Calculated properties

crystal	space group	system	theory	remark	result
tetragonal Ag-Al compound Ag5Al	P4/mmm, tetragonal	-	hybrid DFT (HSE06)	-	density of states N(E) averaged over approximately E_F ± 0.4 eV 0.243 states/eV per atom
orthorhombic nickel vanadium phosphide (Ni2VP3)	Pmc21, orthorhombic	(1 1 0) surface plane, 9.0 Å thick film	MACE-MPA-0 (machine-learned potential)	-	γ_surf 1.2 J/m²
VAu	P21/m	(010) surface, 8.2 Å film	DFT (r2SCAN)	-	calculated energy gap 0.0 eV
tetragonal Ni-Pd-Ag-Bi compound Ni2Pd4AgBi	P4/mmm, tetragonal	-	DFT (PBEsol)	-	mean atomic volume 15 A^3/atom
tetragonal Cs2GeF2Br4	I4/mmm, tetragonal	-	DFT (PBEsol)	doubtful	harmonic average of the effective mass of holes over crystal directions 1.029 m₀
tetragonal hafnium iron boride (HfFe2B2)	I4/mmm, tetragonal	neutral B vacancy defect, supercell size: 40 atoms	DFT (PBEsol)	-	density of states N(E) averaged over approximately E_F ± 0.4 eV 0.654 states/eV per atom; spin polarization around the Fermi energy 7.34 %; total spin magnetic moment of the cell 1.092 μB; largest atomic spin magnetic moment 1.581 μB
tetragonal beryllium cadmium tin arsenide (BeCdSn2As4)	I-4, tetragonal	-	optPBE-vdW	doubtful: the gap is so narrow that the bands may be crossed or inverted	calculated energy gap 0.1 eV
trigonal strontium lanthanum silver germanide (SrLaAg2Ge2)	P-3m1, trigonal	(11-20) surface plane, 9.1 Å thick film	hybrid DFT (HSE06)	doubtful: it includes the strain energy of another functional's geometry	γ_surf 1.0 J/m²